Simulation summary

K3VO3S (P21/m), O on S's site, in the growth that favours it most; r2SCAN with HSE06 band edges; ΔEf(q = 0) with the Fermi energy at the VBM: 0.24 eV
BaPO3F (P2_1/c, #14), (100) facet, Ba-terminated, with O beneath; r²SCAN; surface energy per unit area: 0.44 J/m^2
Ca6Bi2AsP (P2_1/c, #14), O_Bi defect; r2SCAN+rVV10 with HSE06 band edges; donor level (+1/0) above Ev: 1.04 eV; donor ionization energy (+1/0): 0.32 eV
CuZn2AlS4 (I-42m, #121), Ni_Zn defect; HSE06; acceptor ionization energy (0/-1): 1.79 eV; acceptor level (0/-1) below Ec: 1.29 eV
Ta2FePtSn2 (I-42d, #122), In_Sn defect; r2SCAN with HSE06 band edges; acceptor ionization energy (0/-1): 0.10 eV; acceptor level (0/-1) below Ec: 1.30 eV
AuAlTe2 (P42/m), Au vacancy; r2SCAN+rVV10 with HSE06 band edges; E_ZPL (electron capture, initial charge 0): 1.49 eV; reorganization energy for electron capture by the q = 0 defect: 0.69 eV; mean energy of the phonons coupled to electron capture by a center of charge 0: 20 meV; configuration-coordinate crossing-point barrier for electron capture by the 0 charge state: 0.23 eV; photoluminescence peak energy for radiative recombination of a conduction-band electron with the defect in charge state 0: 0.80 eV; luminescence band width at room temperature for capture of an electron by the defect with charge 0: 0.45 eV
ZnGeN2 (I-42d), (110) surface, ending in N over ZnGe; r²SCAN; E − E_VBM of occupied surface states: 0.18 eV; average surface stress (fxx + fyy)/2 (positive in tension): -0.2 N/m
CuAu-type InGaAs2, Te_As-V_As, ordered alloy structure; r²SCAN; metastable donor level (+1/0) above Ev: 0.33 eV